First-principles data

* ZrCl4/α-cristobalite SiO2(101), single-silanol density 4.9 nm⁻², adsorbed as the whole molecule, 0.61 per square nanometre: RPA@PBEsol//r2SCAN+rVV10 (remark: not checked against measurements) electronic adsorption energy ΔE_ads, exothermic negative -0.84 eV